Computed values

compound  case  functional  remark  change in the electrostatic potential offset (upper vacuum plateau minus lower) [mV]  switchable 2D sheet polarization (half the size of the change in dipole per area normal to the plane) [pC/m]
a bilayer of α-In2Se3 (fourfold side up) on α-In2Se3 (fourfold side down) sliding from AbBcA BaCcB to AbBcA CbAaC stacking  sites lettered from the bottom, anions in capitals  HSE06-D3(BJ) on r2SCAN+rVV10 geometries  not checked against measurements; a layer's own planes slip at some shifts, so it may keep its form only by symmetry  -26.5  0.117